the reaction IrF6* → IrF5* + F* on Al/Ir-terminated IrAl(110) precovered with 6.8 CH3 per nm², 1.02 nm² cell by RPBE//rev-vdW-DF2 (remark: the saddle has no imaginary mode on a rigid slab; it binds differently on the clean surface) => ETS(covered) − ETS(clean), both relative to the gas phase 1.08 eV
dissociation of adsorbed Rh(hfac)(CO)2 into adsorbed Rh(CF3C(O)CC(CF3)O)(CO)2 and adsorbed H on Rh(111) carrying 10.2 preadsorbed Si atoms per nm², 1.57 nm² cell, hfac: hexafluoroacetylacetonate by rev-vdW-DF2 (remark: this method missed its lab check on clean surfaces' barriers; the barrier may be too high, as the path starts above the reactants' lowest state; the surface itself rearranges; it binds differently on the clean surface) => ETS(covered) − ETS(clean), both relative to the gas phase -0.25 eV
reaction Ru(EtCp)2* → Ru(EtCp)* + (EtCp)* on Ru(0001) precovered with 3.8 CO per nm², lateral cell area: 1.59 nm² by r²SCAN+rVV10//rev-vdW-DF2 (remark: the same calculation in rev-vdW-DF2 missed its lab check on clean surfaces' barriers; the clean surface's value is doubtful; the saddle is mainly another motion than the bond's breaking) => ETS(covered) − ETS(clean), both relative to the gas phase -0.75 eV
SiHCl3* → SiHCl2* + Cl* (MnP-type RhSi(011), b < a < c, Si-terminated, precovered with 12.6 Si nm⁻²), lateral cell area: 1.58 nm² by rev-vdW-DF2 (remark: this method missed its lab check on clean surfaces' barriers; the search may have missed a lower arrangement of the layer; the clean surface's value is doubtful; the saddle is mainly another motion than the bond's breaking; it binds differently on the clean surface) => ETS(covered) − ETS(clean), both relative to the gas phase 0.31 eV
the reaction SiHCl3* → SiHCl2* + Cl* on Si-terminated Mo3Si(110) precovered with 8.9 Si per nm², 1.35 nm² cell by r²SCAN+rVV10//rev-vdW-DF2 (remark: the same calculation in rev-vdW-DF2 missed its lab check on clean surfaces' barriers; it binds differently on the clean surface; the clean surface's value is doubtful) => ETS(covered) − ETS(clean), both relative to the gas phase 0.81 eV
reaction MoO2(acac)2* → MoO(acac)2* + O* on Mo(110) precovered with 4.6 NH per nm², 1.75 nm² cell, acac: acetylacetonate by rev-vdW-DF2 (remark: this method missed its lab check on clean surfaces' barriers; the barrier may be too high, as the path starts above the reactants' lowest state; the layer rearranges into a higher form than its reference, and a lower one may exist; it binds differently on the clean surface) => ETS(covered) − ETS(clean), both relative to the gas phase 0.89 eV
the reaction NH3* → NH2* + H* on Ir(211) precovered with 1.6 (EtCp) per nm², 1.82 nm² cell by rev-vdW-DF2 (remark: this method missed its lab check on clean surfaces' barriers; the clean surface's cell may differ in width) => ETS(covered) − ETS(clean), both relative to the gas phase 0.30 eV
H loss from adsorbed SiH3N(CH3)2 to give SiH2N(CH3)2* and H* on the Co/Si termination of CoSi(100) after preadsorption of 8.5 Cl atoms nm⁻², lateral cell area: 1.17 nm² by RPBE//rev-vdW-DF2 (remark: the surface itself rearranges; the layer rearranges into a higher form than its reference, and a lower one may exist; it binds differently on the clean surface) => ETS(covered) − ETS(clean), both relative to the gas phase 2.54 eV
reaction Ni(CH2CHCH2)2* → Ni(CH2CHCH2)* + CH2CHCH2* on Ni-terminated δ-Ni2Si(100) (axes b < a < c) precovered with 4.8 I per nm², lateral cell area: 1.05 nm² by RPBE//rev-vdW-DF2 (remark: the layer rearranges into a higher form than its reference, and a lower one may exist; it binds differently on the clean surface) => ETS(covered) − ETS(clean), both relative to the gas phase 3.05 eV
the reaction RuCl2(CO)3* → RuCl(CO)3* + Cl* on Ru/Si-terminated CsCl-type RuSi(110) precovered with 4.1 I per nm², 0.97 nm² cell by rev-vdW-DF2 (remark: this method missed its lab check on clean surfaces' barriers; it binds differently on the clean surface) => ETS(covered) − ETS(clean), both relative to the gas phase 1.94 eV
the reaction MoF5* → MoF4* + F* on Si-terminated tetragonal MoSi2(112) precovered with 5.6 I per nm², 1.24 nm² cell by RPBE//rev-vdW-DF2 (remark: the surface itself rearranges; the layer rearranges into a higher form than its reference, and a lower one may exist; the search may have missed a lower arrangement of the layer; it binds differently on the clean surface; further bonds break past the saddle) => ETS(covered) − ETS(clean), both relative to the gas phase 3.42 eV
reaction AlH3(N(CH3)3)* → AlH2(N(CH3)3)* + H* on Al-terminated Al3Ta(110) precovered with 8.6 CH3O per nm², lateral cell area: 1.4 nm² by RPBE//rev-vdW-DF2 (remark: the layer has a lower arrangement that the search missed; the surface itself rearranges; the layer rearranges into a higher form than its reference, and a lower one may exist; only an estimate, as no saddle converged; it binds differently on the clean surface; the clean surface's value is doubtful) => ETS(covered) − ETS(clean), both relative to the gas phase 2.17 eV